Simulation summary

[r2SCAN+U] triclinic RaCr2(P2O7)2 [P-1]: nearest neighbours (P–O) = 1.49 Å, nearest neighbours (Cr–O) = 1.94 Å, nearest neighbours (Ra–O) = 2.81 Å
[DFT (r2SCAN)] cubic Ba2SmReO6 [Fm-3m]: states at the Fermi level per eV per atom of its element (Ba 5d) = 0.087, states at the Fermi level per eV per atom of its element (Sm 5d) = 0.11, states at the Fermi level per eV per atom of its element (Re 5d) = 2.32, states at the Fermi level per eV per atom of its element (O 2p) = 0.22